| compound | space group | case | method | result |
|---|---|---|---|---|
| monoclinic Fe₃CoSb₄ | P2/m | double counting: fixed, kelvin: 600 | r2SCAN+DMFT at 600 K with a fixed double counting, paramagnetic | computed paramagnetic-phase band gap from dynamical mean-field theory 0.0 eV |
| rhombohedral Zr₂Nb₄Mn₇ | R3̄m | double counting: fixed, bands: pbesol, kelvin: 600 | PBEsol+DMFT at 600 K with a fixed double counting, paramagnetic | computed paramagnetic-phase band gap from dynamical mean-field theory 0.0 eV; DMFT quasiparticle mass enhancement m*/mb 1.57; coefficient of the T-linear electronic heat capacity per formula unit in DMFT 66.0 mJ/(mol K²); largest long-lived local moment along one axis in paramagnetic DMFT 0.66 μ_B; maximum instantaneous local moment along a single axis (DMFT) 2.15 μ_B |
| rhombohedral NbMn₂C₂ | R3̄m | double counting: fixed, bands: pbesol, kelvin: 600 | PBEsol+DMFT at 600 K with a fixed double counting, paramagnetic | computed paramagnetic-phase band gap from dynamical mean-field theory 0.0 eV; largest long-lived local moment along one axis in paramagnetic DMFT 1.84 μ_B; maximum instantaneous local moment along a single axis (DMFT) 2.59 μ_B |
| cubic HfTiFe₄ | F4̄3m | u: 6.7, j: 0.87, double counting: fixed, bands: r2scan, kelvin: 600 | r2SCAN+DMFT at 600 K with U = 6.7 eV, J = 0.87 eV and a fixed double counting, paramagnetic | computed paramagnetic-phase band gap from dynamical mean-field theory 0.0 eV; largest long-lived local moment along one axis in paramagnetic DMFT 0.86 μ_B; maximum instantaneous local moment along a single axis (DMFT) 2.00 μ_B |
| orthorhombic LuFeSi₂ | Cmcm | double counting: fixed, bands: r2scan, kelvin: 600 | r2SCAN+DMFT at 600 K with a fixed double counting, paramagnetic | computed paramagnetic-phase band gap from dynamical mean-field theory 0.0 eV; largest long-lived local moment along one axis in paramagnetic DMFT 0.90 μ_B; maximum instantaneous local moment along a single axis (DMFT) 1.89 μ_B |
| trigonal V₉GaSn₂ | P3̄c1 | double counting: fixed, bands: pbesol, kelvin: 600 | PBEsol+DMFT at 600 K with a fixed double counting, paramagnetic | computed paramagnetic-phase band gap from dynamical mean-field theory 0.0 eV; DMFT quasiparticle mass enhancement m*/mb 1.45; coefficient of the T-linear electronic heat capacity per formula unit in DMFT 79.0 mJ/(mol K²); largest long-lived local moment along one axis in paramagnetic DMFT 0.50 μ_B; maximum instantaneous local moment along a single axis (DMFT) 1.99 μ_B |
| trigonal CrRu₃Al₂ | P3̄m1 | double counting: fixed, bands: r2scan, kelvin: 600 | r2SCAN+DMFT at 600 K with a fixed double counting, paramagnetic | computed paramagnetic-phase band gap from dynamical mean-field theory 0.0 eV; DMFT quasiparticle mass enhancement m*/mb 1.27; coefficient of the T-linear electronic heat capacity per formula unit in DMFT 8.8 mJ/(mol K²); largest long-lived local moment along one axis in paramagnetic DMFT 0.44 μ_B; maximum instantaneous local moment along a single axis (DMFT) 1.90 μ_B |
| trigonal Ni₃Mo₈N₁₂ | P3̄1m | double counting: fixed, bands: r2scan, kelvin: 600 | r2SCAN+DMFT at 600 K with a fixed double counting, paramagnetic | computed paramagnetic-phase band gap from dynamical mean-field theory 0.0 eV |
| orthorhombic Cr₃Rh₅ | Amm2 | double counting: fixed, bands: r2scan, kelvin: 600 | r2SCAN+DMFT at 600 K with a fixed double counting, paramagnetic | computed paramagnetic-phase band gap from dynamical mean-field theory 0.0 eV; largest long-lived local moment along one axis in paramagnetic DMFT 1.00 μ_B; maximum instantaneous local moment along a single axis (DMFT) 2.40 μ_B |
| monoclinic LaYCo₂C₂ | Cm | - | PBEsol+DMFT at 600 K with a fixed double counting, paramagnetic | computed paramagnetic-phase band gap from dynamical mean-field theory 0.0 eV; DMFT quasiparticle mass enhancement m*/mb 1.43; coefficient of the T-linear electronic heat capacity per formula unit in DMFT 15.8 mJ/(mol K²); maximum instantaneous local moment along a single axis (DMFT) 1.49 μ_B; largest long-lived local moment along one axis in paramagnetic DMFT 0.38 μ_B |
| cubic Mn₂₂SnB₆ | Fm3̄m | double counting: fixed, bands: r2scan, kelvin: 600 | r2SCAN+DMFT at 600 K with a fixed double counting, paramagnetic | computed paramagnetic-phase band gap from dynamical mean-field theory 0.0 eV; long-time local moment from DMFT 1.71 μ_B; DMFT instantaneous local magnetic moment 2.68 μ_B |
| Sc3VFe5 | R-3m | u: 6.1, double counting: fixed, bands: pbesol, kelvin: 600 | PBEsol+DMFT at 600 K with U = 6.1 eV and a fixed double counting, paramagnetic | computed paramagnetic-phase band gap from dynamical mean-field theory 0.0 eV; DMFT quasiparticle mass enhancement m*/mb 2.07; coefficient of the T-linear electronic heat capacity per formula unit in DMFT 105.3 mJ/(mol K²); largest long-lived local moment along one axis in paramagnetic DMFT 1.03 μ_B; maximum instantaneous local moment along a single axis (DMFT) 2.08 μ_B |
| orthorhombic YFeRu | Imma | double counting: fixed, bands: r2scan, kelvin: 600 | r2SCAN+DMFT at 600 K with a fixed double counting, paramagnetic | computed paramagnetic-phase band gap from dynamical mean-field theory 0.0 eV |
| monoclinic HfMoFe₅Al₃ | C2/m | double counting: fixed, bands: pbesol, kelvin: 600 | PBEsol+DMFT at 600 K with a fixed double counting, paramagnetic | computed paramagnetic-phase band gap from dynamical mean-field theory 0.0 eV; DMFT quasiparticle mass enhancement m*/mb 1.53; coefficient of the T-linear electronic heat capacity per formula unit in DMFT 36.2 mJ/(mol K²); largest long-lived local moment along one axis in paramagnetic DMFT 0.43 μ_B; maximum instantaneous local moment along a single axis (DMFT) 1.79 μ_B |
| Li2Ti3VN6 | C2/m | double counting: following, bands: pbesol, kelvin: 600 | PBEsol+DMFT at 600 K, paramagnetic | computed paramagnetic-phase band gap from dynamical mean-field theory 0.0 eV; DMFT quasiparticle mass enhancement m*/mb 1.19; coefficient of the T-linear electronic heat capacity per formula unit in DMFT 8.0 mJ/(mol K²); largest long-lived local moment along one axis in paramagnetic DMFT 0.24 μ_B; maximum instantaneous local moment along a single axis (DMFT) 1.62 μ_B |
| orthorhombic V₆Fe₃B | Cmcm | double counting: fixed, bands: r2scan, kelvin: 600 | r2SCAN+DMFT at 600 K with a fixed double counting, paramagnetic | computed paramagnetic-phase band gap from dynamical mean-field theory 0.0 eV; largest long-lived local moment along one axis in paramagnetic DMFT 1.01 μ_B; maximum instantaneous local moment along a single axis (DMFT) 1.98 μ_B |
| trigonal Mg₂HfRh₃ | P3̄m1 | - | r2SCAN+DMFT at 600 K with a fixed double counting, paramagnetic | computed paramagnetic-phase band gap from dynamical mean-field theory 0.0 eV; DMFT quasiparticle mass enhancement m*/mb 1.05; coefficient of the T-linear electronic heat capacity per formula unit in DMFT 2.8 mJ/(mol K²); maximum instantaneous local moment along a single axis (DMFT) 1.09 μ_B; largest long-lived local moment along one axis in paramagnetic DMFT 0.04 μ_B |
| orthorhombic Ta₆Nb₅Ir | Immm | - | r2SCAN+DMFT at 600 K with a fixed double counting, paramagnetic | computed paramagnetic-phase band gap from dynamical mean-field theory 0.0 eV; DMFT quasiparticle mass enhancement m*/mb 1.04; coefficient of the T-linear electronic heat capacity per formula unit in DMFT 25.5 mJ/(mol K²); maximum instantaneous local moment along a single axis (DMFT) 1.71 μ_B; largest long-lived local moment along one axis in paramagnetic DMFT 0.12 μ_B |
| orthorhombic Re₂MnB | Cmcm | double counting: fixed, kelvin: 600 | PBEsol+DMFT at 600 K with a fixed double counting, paramagnetic | computed paramagnetic-phase band gap from dynamical mean-field theory 0.0 eV; DMFT quasiparticle mass enhancement m*/mb 1.50; coefficient of the T-linear electronic heat capacity per formula unit in DMFT 10.0 mJ/(mol K²); largest long-lived local moment along one axis in paramagnetic DMFT 0.70 μ_B; maximum instantaneous local moment along a single axis (DMFT) 2.11 μ_B |
| cubic FeAs₃ | Im3̄ | double counting: fixed, bands: r2scan, kelvin: 600 | r2SCAN+DMFT at 600 K with a fixed double counting, paramagnetic | computed paramagnetic-phase band gap from dynamical mean-field theory 0.0 eV; largest long-lived local moment along one axis in paramagnetic DMFT 0.81 μ_B; maximum instantaneous local moment along a single axis (DMFT) 1.72 μ_B |
| CoPd5Bi4Se4 | C2 | double counting: fixed, bands: pbesol, kelvin: 600 | PBEsol+DMFT at 600 K with a fixed double counting, paramagnetic | computed paramagnetic-phase band gap from dynamical mean-field theory 0.0 eV; DMFT quasiparticle mass enhancement m*/mb 1.28; coefficient of the T-linear electronic heat capacity per formula unit in DMFT 13.5 mJ/(mol K²); largest long-lived local moment along one axis in paramagnetic DMFT 0.39 μ_B; maximum instantaneous local moment along a single axis (DMFT) 1.43 μ_B |
| tetragonal Co₃Pd₅ | P4/mmm | - | PBEsol+DMFT at 600 K with a fixed double counting, paramagnetic | computed paramagnetic-phase band gap from dynamical mean-field theory 0.0 eV; DMFT quasiparticle mass enhancement m*/mb 3.60; coefficient of the T-linear electronic heat capacity per formula unit in DMFT 269.7 mJ/(mol K²); maximum instantaneous local moment along a single axis (DMFT) 1.94 μ_B; largest long-lived local moment along one axis in paramagnetic DMFT 1.70 μ_B |
| MgFe3Cu2Al4 | P4/mmm | double counting: fixed, bands: pbesol, kelvin: 600 | PBEsol+DMFT at 600 K with a fixed double counting, paramagnetic | computed paramagnetic-phase band gap from dynamical mean-field theory 0.0 eV; DMFT quasiparticle mass enhancement m*/mb 1.62; coefficient of the T-linear electronic heat capacity per formula unit in DMFT 38.7 mJ/(mol K²); largest long-lived local moment along one axis in paramagnetic DMFT 0.73 μ_B; maximum instantaneous local moment along a single axis (DMFT) 1.77 μ_B |
| FeNi3GaGe3 | Pm | double counting: fixed, bands: r2scan, kelvin: 600 | r2SCAN+DMFT at 600 K with a fixed double counting, paramagnetic | computed paramagnetic-phase band gap from dynamical mean-field theory 0.0 eV; largest long-lived local moment along one axis in paramagnetic DMFT 0.66 μ_B; maximum instantaneous local moment along a single axis (DMFT) 1.81 μ_B |